First-principles data

Compound  Space group  Case  Theory  Remark  Result
trigonal ZrP2O6F2  P-3m1  sheet, layer count 1  DFT (r2SCAN)  -  CBM depth below vacuum 3.39 eV
NbFeSe2  P21/c  -  r2SCAN+D3(BJ)  -  mean layer spacing 6.629 Å
GeO  -  sheet  OFR2  -  ionization potential (IP) 5.78 eV
triclinic Ti2V8GeSi5  P1  neutral interstitial H atom (H_i), 32-site supercell  DFT (r2SCAN)  -  electronic density of states near the Fermi level (within about 0.4 eV) 0.708 states/eV per atom
orthorhombic MnAu2Sn6(0 0 1) surface  Immm  film 14.3 angstroms in thickness  DFT (r2SCAN)  doubtful  WF 4.46 eV
orthorhombic YSO(1 1 0) surface  Cmce  film 10.2 angstroms in thickness  hybrid DFT (HSE06)  -  calculated minimum vertical band gap 2.939 eV
tetragonal Ge4Si3  I-4m2  -  hybrid DFT (HSE06)  -  calculated largest energy gap near the Fermi level 0.871 eV; calculated HOMO-LUMO energy gap ΔE_HL 0.871 eV
La2WN4  Fddd  (010) surface, 8.0 Å film  hybrid DFT (HSE06)  -  calculated minimum vertical band gap 1.824 eV
orthorhombic Rb2PdO2(0 1 0) surface  Immm  film 9.2 angstroms in thickness  GW (G0W0@r2SCAN)  -  calculated minimum vertical band gap 1.641 eV
trigonal CsLiZrF6  P312  -  hybrid DFT (HSE06)  -  V/N 19.0 A^3/atom
trigonal ScPbIO6  P312  neutral interstitial I (I_i), 27-site supercell, all Δμ = 0 relative to the elemental phases  hybrid DFT (HSE06)  doubtful: it includes the strain energy of another functional's geometry  formation energy E_f 4.05 eV
tetragonal Nb5Cr4Fe(1 0 1) surface  P4/mmm  film 9.0 angstroms in thickness  DFT (r2SCAN)  -  electronic density of states near the Fermi level (within about 0.2 eV) 0.861 states/eV per atom; spin polarisation in the vicinity of the Fermi level -20.04 %; largest local magnetic moment (spin contribution) 3.601 Bohr magnetons
PtNi3  R-3m  (11-20) surface, 3.9 Å film  DFT (LDA)  -  magnetic moment 0.66 μ_B/atom
triclinic CaMgP2TeSe5  P1  -  HSE06+D3  -  mixing energy relative to CaMgP2Se6 and CaMgP2Te6 in the R3 structure 6.127 meV/atom
Bi5SbTe9  P3m1  neutral Sb interstitial, 45-atom cell, from the pure elements  rVV10  -  formation energy E_f 2.28 eV
orthorhombic PdAu4SnAs2  Immm  -  DFT (LDA)  -  electronic density of states near the Fermi level (within about 0.4 eV) 0.431 states/eV per atom
Cs2CuAuCl6  I4/mmm  (100) surface, 7.1 Å film  hybrid DFT (HSE06)  -  surface formation energy 0.09 J/m^2
tetragonal BaMgGaSn2(1 0 0) surface  I-4m2  film 9.4 angstroms in thickness  MS0  -  WF 3.19 eV
tetragonal K3PtH5  P4/mbm  Fe atom occupying a Pt lattice site (Fe_Pt), sublattice concentration 1/4  AM05  doubtful: it includes the strain energy of another functional's geometry  ΔE_sub 3.40 eV
Ca4Cu  P-1  Li substituting for Cu, 1 in 6  hybrid DFT (HSE06)  -  ΔE_sub 0.31 eV
rhombohedral LaYNi7  R3m  -  MACE-MPA-0 (machine-learned potential)  -  bulk modulus K 123 GPa
tetragonal HfTiNbSn  P4mm  -  hybrid DFT (HSE06)  -  electronic density of states near the Fermi level (within about 0.2 eV) 0.470 states/eV per atom; ⟨v_F⟩ 5.011 10⁵ m/s
epsilon-Fe5Al8  -  -  MVS  -  electronic density of states near the Fermi level (within about 0.4 eV) 0.418 states/eV per atom; spin polarisation in the vicinity of the Fermi level -35.72 %; largest local magnetic moment (spin contribution) 2.349 Bohr magnetons
orthorhombic SrGeOSe2(1 0 0) surface  P2_12_12_1  film 7.0 angstroms in thickness  BEEF-vdW  doubtful: it includes the strain energy of another functional's geometry  surface formation energy 0.48 J/m^2
tetragonal BaIn2Te4(1 0 1) surface  P4/nbm  film 8.1 angstroms in thickness  hybrid DFT (HSE06)  -  calculated band gap 1.89 eV
monoclinic HfZrSnS2Se4  Cm  -  HSE06+D3(BJ)  -  calculated band gap 0.99 eV
Sc6ZnBi2  P-62m  neutral H interstitial, 27-atom cell  mBEEF  -  electronic density of states near the Fermi level (within about 0.4 eV) 1.095 states/eV per atom
monoclinic Ga3AlPN2As  Pm  -  PET-OMAD-S (machine-learned potential)  -  Hill-averaged shear modulus G_H 63.54 GPa; E_Hill 160.1 GPa; mixing energy relative to Ga3AlP3As and Ga3AlN3As in the Pm structure 16.48 meV/atom; VRH Poisson's ratio 0.260; calculated Vickers hardness (empirical relation) 9.594 GPa; polycrystalline longitudinal elastic wave velocity v_l 6.306 km s⁻¹
InAl2NP2  I-4m2  (100) surface, 3.7 Å film  DFT (r2SCAN)  -  calculated band gap 1.27 eV
tetragonal ordered Ga0.5Al0.5Sb  I-42d  -  MS0  -  hole eff. mass (directional harmonic avg.) 0.140 m₀
tetragonal Ca4Zn2N2BiSb  I4/mmm  -  PBEsol+D3(BJ)  -  electronic density of states near the Fermi level (within about 0.4 eV) 0.127 states/eV per atom
monoclinic W2HfTiSi2Ge6  C2  -  DFT (LDA)  -  calculated band gap 0.00 eV